First-principles data

Compound	Case	Theory	Remark	Result
amorphous In-Zn-O with In:Zn = 1:2	O atom (neighbours Zn at 1.91 Å (which has 4 O), Zn at 1.93 Å (4 O), In at 2.15 Å (5 O); 3.14 Å from the defect) at an O vacancy (charge +2; the missing O was bonded to 1 In and 3 Zn; nearest metals Zn at 2.5 Å, In at 2.8 Å, Zn at 2.9 Å, Zn at 3.0 Å and Zn at 3.1 Å), broadening = 1 eV, energy calibrated to expt. ZnO peak	LAK with a full core hole on r²SCAN geometries	not checked against measurements; a learned potential made the glass	O K-edge XAS peak cross-section (1st of 3 peaks) 0.84 Mb; O K-edge XAS peak cross-section (peak 2 of 3) 0.50 Mb; maximum cross-section of the 3rd of 3 peaks in the O K-edge absorption spectrum 0.53 Mb
amorphous In-Ga oxide (In:Ga = 1:2)	O atom (neighbours Ga at 1.92 Å (which has 4 O), In at 2.11 Å (5 O), In at 2.14 Å (6 O), Ga at 2.23 Å (6 O)), defect-free, quenched sample 2, 1 eV broadening, energy scale calibrated to ZnO's measured peak	r²SCAN with half a core hole	not checked against measurements; a learned potential made the glass	O K-edge XAS peak cross-section (1st of 3 peaks) 1.12 Mb; O K-edge XAS peak cross-section (peak 2 of 3) 1.25 Mb; maximum cross-section of the 3rd of 3 peaks in the O K-edge absorption spectrum 0.45 Mb
amorphous Ga-Zn-O with Ga:Zn = 5:1	O atom (of a hydroxyl; neighbours Ga at 1.96 Å (which has 5 O), Ga at 1.97 Å (5 O); H at 1.005 Å; 1.01 Å from the defect) at interstitial H (charge +1; as a hydroxyl; nearest metals Ga at 2.3 Å, Ga at 2.4 Å, Ga at 2.5 Å, Ga at 2.6 Å and Ga at 3.4 Å), broadening = 1 eV, energy calibrated to expt. ZnO peak	r²SCAN with half a core hole	not checked against measurements; a learned potential made the glass; includes a lasting rearrangement of the glass	O K-edge XAS peak cross-section (1st of 3 peaks) 0.94 Mb; O K-edge XAS peak cross-section (peak 2 of 3) 1.04 Mb; maximum cross-section of the 3rd of 3 peaks in the O K-edge absorption spectrum 1.13 Mb
amorphous indium gallium zinc oxide with an atomic ratio of In:Ga:Zn = 1:3:6	O atom (neighbours Ga at 1.90 Å (which has 4 O), Zn at 1.97 Å (4 O), Zn at 2.03 Å (3 O), In at 2.17 Å (5 O); 2.61 Å from the defect) at an O vacancy (charge 0; the missing O was bonded to 1 Ga and 3 Zn; nearest metals Ga at 1.6 Å, Zn at 1.7 Å, Zn at 1.8 Å, Zn at 2.7 Å and Zn at 3.0 Å), broadening = 1 eV, energy calibrated to expt. ZnO peak	r²SCAN with a full core hole	not checked against measurements; a learned potential made the glass	O K-edge XAS peak cross-section (1st of 2 peaks) 1.41 Mb; O K-edge XAS peak cross-section (peak 2 of 2) 0.71 Mb
amorphous In-Zn oxide (In:Zn = 5:1)	O atom (neighbours In at 2.10 Å (which has 5 O), In at 2.11 Å (6 O), In at 2.15 Å (5 O)), defect-free, quenched sample 7, 1 eV broadening, energy scale calibrated to ZnO's measured peak	LAK with a full core hole on r²SCAN geometries	not checked against measurements; a learned potential made the glass	O K-edge XAS peak cross-section (1st of 3 peaks) 0.94 Mb; O K-edge XAS peak cross-section (peak 2 of 3) 0.72 Mb; maximum cross-section of the 3rd of 3 peaks in the O K-edge absorption spectrum 0.42 Mb
amorphous indium gallium zinc oxide with an atomic ratio of In:Ga:Zn = 1:1:2	O atom (neighbours Ga at 1.83 Å (which has 4 O), Zn at 2.07 Å (4 O), In at 2.16 Å (6 O), In at 2.29 Å (6 O)), pristine structure from quench run 8, 1 eV line broadening, absolute energy scale set by the measured peak of ZnO	r²SCAN with a full core hole	not checked against measurements; a learned potential made the glass	O K-edge XAS peak cross-section (1st of 4 peaks) 1.11 Mb; O K-edge XAS peak cross-section (peak 2 of 4) 1.23 Mb; maximum cross-section of the 3rd of 4 peaks in the O K-edge absorption spectrum 0.57 Mb; σ_abs at the 4th of 4 O K-edge maxima 0.33 Mb
amorphous indium gallium zinc oxide with an atomic ratio of In:Ga:Zn = 2:1:1	O atom (of a hydroxyl; neighbours Ga at 1.88 Å (which has 4 O), Ga at 1.92 Å (5 O); H at 0.981 Å; 0.98 Å from the defect) at interstitial H (charge +1; as a hydroxyl; nearest metals Ga at 2.4 Å, Ga at 2.6 Å, Ga at 2.8 Å, In at 3.1 Å and Zn at 3.1 Å), broadening = 1 eV, energy calibrated to expt. ZnO peak	r²SCAN with a full core hole	not checked against measurements; a learned potential made the glass	O K-edge XAS peak cross-section (1st of 3 peaks) 1.58 Mb; O K-edge XAS peak cross-section (peak 2 of 3) 1.44 Mb; maximum cross-section of the 3rd of 3 peaks in the O K-edge absorption spectrum 0.70 Mb
amorphous In-Ga-Zn oxide (In:Ga:Zn = 1:2:1)	O atom (of a hydroxyl; neighbours Ga at 1.88 Å (which has 4 O), In at 2.21 Å (6 O); H at 1.000 Å; 1.0 Å from the defect) at interstitial H (charge +1; as a hydroxyl; nearest metals Ga at 2.3 Å, In at 2.6 Å, Ga at 2.8 Å, Ga at 2.8 Å and Ga at 2.9 Å), 1 eV broadening, energy scale calibrated to ZnO's measured peak	LAK with a full core hole on r²SCAN geometries	not checked against measurements; a learned potential made the glass	O K-edge XAS peak cross-section (1st of 3 peaks) 0.91 Mb; O K-edge XAS peak cross-section (peak 2 of 3) 1.26 Mb; maximum cross-section of the 3rd of 3 peaks in the O K-edge absorption spectrum 1.31 Mb
amorphous In-Zn-O with In:Zn = 1:5	O atom (neighbours Zn at 1.86 Å (which has 4 O), Zn at 1.90 Å (4 O), Zn at 1.91 Å (5 O)), no defects, quench no. 6, restructured to lower energy, spectral broadening 1 eV, energy calibration based on the experimental peak position of ZnO	r²SCAN with half a core hole	not checked against measurements; a learned potential made the glass	O K-edge XAS peak cross-section (1st of 4 peaks) 0.94 Mb; O K-edge XAS peak cross-section (peak 2 of 4) 0.84 Mb; maximum cross-section of the 3rd of 4 peaks in the O K-edge absorption spectrum 0.83 Mb; σ_abs at the 4th of 4 O K-edge maxima 0.48 Mb
amorphous In-Ga-O with In:Ga = 1:5	O atom (neighbours Ga at 1.84 Å (which has 5 O), Ga at 1.96 Å (5 O), Ga at 1.98 Å (5 O), Ga at 2.21 Å (5 O)), pristine structure from quench run 8, 1 eV line broadening, absolute energy scale set by the measured peak of ZnO	r²SCAN with a full core hole	not checked against measurements; a learned potential made the glass	O K-edge XAS peak cross-section (1st of 4 peaks) 1.14 Mb; O K-edge XAS peak cross-section (peak 2 of 4) 0.90 Mb; maximum cross-section of the 3rd of 4 peaks in the O K-edge absorption spectrum 0.77 Mb; σ_abs at the 4th of 4 O K-edge maxima 0.45 Mb
low-density a-InGaZnO₄ model with ρ = 5.24 g·cm⁻³	O atom (of a hydroxyl; neighbours Ga at 1.86 Å (which has 4 O), Zn at 1.92 Å (4 O); H at 0.982 Å; 0.98 Å from the defect) at interstitial H (charge +1; as a hydroxyl; nearest metals Ga at 2.4 Å, Zn at 2.4 Å, In at 3.1 Å, Ga at 3.3 Å and Ga at 3.3 Å), broadening = 1 eV, energy calibrated to expt. ZnO peak	r²SCAN with a full core hole	not checked against measurements; a learned potential made the glass	O K-edge XAS peak cross-section (1st of 2 peaks) 1.78 Mb; O K-edge XAS peak cross-section (peak 2 of 2) 0.38 Mb
amorphous indium gallium zinc oxide with an atomic ratio of In:Ga:Zn = 2:1:2	O atom (of a hydroxyl; neighbours Zn at 1.96 Å (which has 4 O), Zn at 2.01 Å (4 O), In at 2.28 Å (6 O); H at 0.981 Å; 0.98 Å from the defect) at interstitial H (charge +1; as a hydroxyl; nearest metals Zn at 2.5 Å, Zn at 2.5 Å, Ga at 2.5 Å, In at 2.7 Å and In at 3.2 Å), broadening = 1 eV, energy calibrated to expt. ZnO peak	r²SCAN with half a core hole	not checked against measurements; a learned potential made the glass	O K-edge peak absorption cross section (single peak) 1.52 Mb
amorphous indium gallium zinc oxide with an atomic ratio of In:Ga:Zn = 2:1:3	O atom (neighbours Ga at 1.93 Å (which has 4 O), In at 2.08 Å (5 O), In at 2.23 Å (6 O); 1.95 Å from the defect) at an O vacancy (charge +2; the missing O was bonded to 3 In and 1 Zn; nearest metals In at 2.1 Å, In at 2.4 Å, In at 2.7 Å, Zn at 2.8 Å and Zn at 3.4 Å), broadening = 1 eV, energy calibrated to expt. ZnO peak	LAK with a full core hole on r²SCAN geometries	not checked against measurements; a learned potential made the glass; includes a lasting rearrangement of the glass	O K-edge XAS peak cross-section (1st of 4 peaks) 1.09 Mb; O K-edge XAS peak cross-section (peak 2 of 4) 0.76 Mb; maximum cross-section of the 3rd of 4 peaks in the O K-edge absorption spectrum 0.46 Mb; σ_abs at the 4th of 4 O K-edge maxima 0.54 Mb
amorphous indium gallium zinc oxide with an atomic ratio of In:Ga:Zn = 1:4:1	O atom (of a hydroxyl; neighbours Ga at 1.93 Å (which has 5 O), In at 2.30 Å (6 O); H at 0.967 Å; 0.97 Å from the defect) at interstitial H (charge +1; as a hydroxyl; nearest metals Ga at 2.4 Å, In at 2.8 Å, Ga at 2.8 Å, Ga at 3.0 Å and In at 3.1 Å), broadening = 1 eV, energy calibrated to expt. ZnO peak	LAK with a full core hole on r²SCAN geometries	not checked against measurements; a learned potential made the glass	O K-edge XAS peak cross-section (1st of 3 peaks) 1.65 Mb; O K-edge XAS peak cross-section (peak 2 of 3) 0.72 Mb; maximum cross-section of the 3rd of 3 peaks in the O K-edge absorption spectrum 0.45 Mb
amorphous Ga-Zn oxide (Ga:Zn = 1:1)	O atom (neighbours Ga at 1.83 Å (which has 4 O), Zn at 1.91 Å (4 O), Zn at 1.94 Å (3 O); 3.03 Å from the defect) at an O vacancy (charge 0; the missing O was bonded to 1 Ga and 2 Zn; nearest metals Ga at 1.5 Å, Zn at 1.6 Å, Zn at 1.8 Å, Zn at 2.9 Å and Zn at 3.8 Å), 1 eV broadening, energy scale calibrated to ZnO's measured peak	r²SCAN with half a core hole	not checked against measurements; a learned potential made the glass	O K-edge XAS peak cross-section (1st of 2 peaks) 1.02 Mb; O K-edge XAS peak cross-section (peak 2 of 2) 0.87 Mb